InZr4N3 (P63/mmc), (0001) surface | r2SCAN | surface energy per unit area 1.9 J m⁻²
CdAg2SiS4 (101) surface (Pc) | r2SCAN | surface energy per unit area 0.4 J m⁻²
Pd2Mo (015) surface (Immm) | r2SCAN+rVV10 | surface energy per unit area 2.7 J m⁻²
CrMg2Lu3S8 (01-12) surface (R-3m) | r2SCAN (remark: may be polar) | surface energy per unit area 0.8 J m⁻²
hexagonal BaTiS3 (P63/mmc), (11-20) surface | r2SCAN+rVV10 | surface energy per unit area 0.6 J m⁻²
Fe4MnSi3 (001) surface (Amm2) | r2SCAN | surface energy per unit area 2.0 J m⁻²
Al4CdO7 (111) surface (C2/c) | r2SCAN | surface energy per unit area 1.4 J m⁻²
Pd3Hf2P3 (001) surface (Pnma) | PBEsol | surface energy per unit area 1.2 J m⁻²
Sr3Hf2O7 (Cmcm), (100) surface | r2SCAN | surface energy per unit area 0.8 J m⁻²
SrTi(AsO4)2 (C2/m), (001) surface | r2SCAN | surface energy per unit area 0.7 J m⁻²
Ag3PbF6 (Cmmm), (001) surface | r2SCAN | surface energy per unit area 0.2 J m⁻²
Cd2Ru2O7 (Fd-3m), (110) surface | r2SCAN | surface energy per unit area 1.3 J m⁻²
Nb4N5 (100) surface (I4/m) | r2SCAN | surface energy per unit area 1.7 J m⁻²
CuTi2Ge4 (010) surface (Cmcm) | r2SCAN | surface energy per unit area 1.3 J m⁻²
Pt2LaB (10-10) surface (P6_222) | r2SCAN | surface energy per unit area 1.4 J m⁻²
ZnCsI3 (130) surface (Cmc2_1) | r2SCAN+rVV10 (remark: perhaps lowered by a distortion) | surface energy per unit area 0.2 J m⁻²
Ga2Rh2Sr (111) surface (Fddd) | r2SCAN | surface energy per unit area 1.1 J m⁻²
InOF (Fddd), (111) surface | r2SCAN | surface energy per unit area 1.0 J m⁻²
InMg2AgSe4 (120) surface (Pmn2_1) | r2SCAN | surface energy per unit area 0.4 J m⁻²
Cd2Sb2AsCl (111) surface (C2/c) | r2SCAN+rVV10 (remark: may be polar) | surface energy per unit area 0.6 J m⁻²
Al4InCuS8 (311) surface (F-43m) | r2SCAN (remark: may be polar) | surface energy per unit area 0.7 J m⁻²
IrZr2 (312) surface (I4/mcm) | r2SCAN | surface energy per unit area 1.9 J m⁻²
CuZr4P (102) surface (P4/mcc) | r2SCAN | surface energy per unit area 1.9 J m⁻²
In2PdCa (130) surface (Cmcm) | r2SCAN | surface energy per unit area 0.8 J m⁻²
YCrB4 (Pbam), (010) surface | r2SCAN | surface energy per unit area 3.0 J m⁻²
Al5RhPa (201) surface (P4/mmm) | r2SCAN | surface energy per unit area 1.8 J m⁻²
Sn2Zn2Sb3P (31-1) surface (C2) | r2SCAN+rVV10 | surface energy per unit area 0.6 J m⁻²
Pt2UCaGe2 (010) surface (Pmn2_1) | r2SCAN | surface energy per unit area 1.3 J m⁻²
Ti4V3 (P21/m), (20-1) surface | r2SCAN | surface energy per unit area 2.2 J m⁻²
Zn4OTe3 (P-43m), (100) surface | r2SCAN | surface energy per unit area 0.2 J m⁻²
Zr2CuGe4 (Cmcm), (171) surface | r2SCAN | surface energy per unit area 1.4 J m⁻²
LiAsF6·3H2O (10-11) surface (P6_3mc) | r2SCAN+rVV10 | surface energy per unit area 0.2 J m⁻²